With r2SCAN with HSE06 band edges, we obtain for a V<sub>Zr</sub> center in Hf<sub>2</sub>ZrPt<sub>4</sub>Sb<sub>4</sub> (I-42m) (remark: further charges may be stable) a number of unpaired electrons in the -2 charge state of 2, a number of unpaired electrons in the -3 charge state of 1 and a number of unpaired electrons in the -4 charge state of 0.00.